DFT results

formula, symmetry, theory, remark, magnetic moment [μB/atom]
Lu2Hf4O11, "Cm, monoclinic", HSE06, -, 0.0
Ni6Ge2Si, "P-62m, hexagonal", r2SCAN, -, 0.0
NaCuTe, "P4/nmm, tetragonal", r2SCAN+rVV10, -, 0.0
Cu2N2ICl, "Pmn21, orthorhombic", r2SCAN, -, 0.0
MgV2H6, "R-3m, rhombohedral", r2SCAN, -, 0.0
Rb2GaCrCl6, Fm-3m, r2SCAN+U, -, 0.0
Ag3VO4, "Fdd2, orthorhombic", r2SCAN, -, 0.0
Na3PbCr3O8, "R-3m, rhombohedral", r2SCAN+U, the magnetic order is undecided, 0.6
FeF4, "P21/c, monoclinic", HSE06, -, 0.0
CoSiO3, "C2/c, monoclinic", r2SCAN+U, -, 0.0
Hg(NO3)2, P21/c, r2SCAN+rVV10, -, 0.0
Ba4PbBi2O10, "I4/mmm, tetragonal", r2SCAN, -, 0.0